Q: What does DD-r²SCAN give for a silicon–vacancy defect pair (Si_Hf–V_O) in monoclinic hafnium oxide (O sublattice position coordinated by 3 Hf atoms, mean separation 2.08 Å, total spin magnetization 0 μB (charge state 0), 1 μB (charge state -1)) (remark: such values missed their lab check)?
A: The relaxation energy in charge state 0, from the equilibrium geometry of charge state -1 is 1.23 eV and the relaxation energy in charge state -1, from the equilibrium geometry of charge state 0 is 1.61 eV.

Task: estimate the DFT-r2SCAN result for a fluorine–hafnium defect pair (F_O–Hf_Si) in quartz (silica) (P3221, #154) (total magnetic moment 0 μB for q = +1 and 1 μB for q = 0, metastable configuration at q = +1) (remark: it has rearranged away from the named sites; one charge is never the lowest (negative U); from an extrapolated curve; such values missed their lab check).
Answer: relaxation energy in charge state 0, from the equilibrium geometry of charge state +1 3.52 eV

Task: estimate the DFT-r2SCAN result for a substitutional lead impurity at the cadmium site in cadmium telluride (CdTe) (M_tot = 0 μ_B at q = +2, M_tot = 1 μ_B at q = +1) (remark: one charge would lose its carrier to a band; such values missed their lab check).
Answer: relaxation energy in charge state +2, from the equilibrium geometry of charge state +1 0.16 eV, Huang-Rhys parameter for charge state +2, from the relaxed geometry of charge state +1 13, effective vibrational quantum ħΩ at charge +2 along the generalized coordinate Q between charge states +2 and +1 11 meV, relaxation energy in charge state +1, from the equilibrium geometry of charge state +2 0.22 eV, Huang-Rhys parameter for charge state +1, from the relaxed geometry of charge state +2 17 and effective vibrational quantum ħΩ at charge +1 along the generalized coordinate Q between charge states +2 and +1 12 meV

Q: What does DFT-r2SCAN give for Mo on Ga's site in β-Ga2O3 (C2/m) (on the Ga site with 6 O neighbours at a mean 2.00 Å, net spin 1 μB at charge +2 and 2 μB at charge +1) (remark: such values missed their lab check)?
A: The relaxation energy in charge state +2, from the equilibrium geometry of charge state +1 is 0.90 eV, the Huang-Rhys parameter for charge state +2, from the relaxed geometry of charge state +1 is 18, the effective vibrational quantum ħΩ at charge +2 along the generalized coordinate Q between charge states +2 and +1 is 43 meV, the relaxation energy in charge state +1, from the equilibrium geometry of charge state +2 is 0.92 eV, the Huang-Rhys parameter for charge state +1, from the relaxed geometry of charge state +2 is 18 and the effective vibrational quantum ħΩ at charge +1 along the generalized coordinate Q between charge states +2 and +1 is 43 meV.

Q: What does HISS give for B on Ga's site next to Li on Ga's site in wurtzite GaN (P63mc) (net spin 0 μB at charge 0 and 1 μB at charge -1) (remark: the same atoms are lower as another defect; a lower electronic state was found; such values missed their lab check)?
A: The relaxation energy in charge state 0, from the equilibrium geometry of charge state -1 is 1.88 eV.

Task: estimate the DD-r²SCAN result for Al on Si's site next to Al on Si's site in 4H-SiC (P63mc) (on the hexagonal site of Si and the hexagonal site of Si, net spin 1 μB at charge -1 and 0 μB at charge -2) (remark: the pair isn't bound at some charges; such values missed their lab check).
Answer: relaxation energy in charge state -1, from the equilibrium geometry of charge state -2 0.29 eV, Huang-Rhys parameter for charge state -1, from the relaxed geometry of charge state -2 4.3, effective vibrational quantum ħΩ at charge -1 along the generalized coordinate Q between charge states -1 and -2 56 meV, relaxation energy in charge state -2, from the equilibrium geometry of charge state -1 0.38 eV, Huang-Rhys parameter for charge state -2, from the relaxed geometry of charge state -1 5.2 and effective vibrational quantum ħΩ at charge -2 along the generalized coordinate Q between charge states -1 and -2 65 meV

Q: What does HISS give for the silicon self-interstitial in silicon (Si) (M_tot = 0 μ_B at q = +2, M_tot = 1 μ_B at q = +1) (remark: one charge is never the lowest (negative U); such values missed their lab check)?
A: The relaxation energy in charge state +2, from the equilibrium geometry of charge state +1 is 0.43 eV, the Huang-Rhys parameter for charge state +2, from the relaxed geometry of charge state +1 is 22, the effective vibrational quantum ħΩ at charge +2 along the generalized coordinate Q between charge states +2 and +1 is 19 meV, the effective vibrational quantum ħΩ at charge +1 along the generalized coordinate Q between charge states +2 and +1 is 20 meV and the luminescence band width at 0 K for capture of a hole by the defect with charge +1 is 0.21 eV.

Task: estimate the DD-r²SCAN result for a substitutional arsenic impurity at the aluminum site in aluminum nitride (AlN) (M_tot = 0 μ_B at q = 0, M_tot = 1 μ_B at q = -1) (remark: one charge is never the lowest (negative U); such values missed their lab check).
Answer: relaxation energy in charge state 0, from the equilibrium geometry of charge state -1 1.70 eV, Huang-Rhys parameter for charge state 0, from the relaxed geometry of charge state -1 37, effective vibrational quantum ħΩ at charge 0 along the generalized coordinate Q between charge states 0 and -1 43 meV, relaxation energy in charge state -1, from the equilibrium geometry of charge state 0 1.60 eV, Huang-Rhys parameter for charge state -1, from the relaxed geometry of charge state 0 47 and effective vibrational quantum ħΩ at charge -1 along the generalized coordinate Q between charge states 0 and -1 31 meV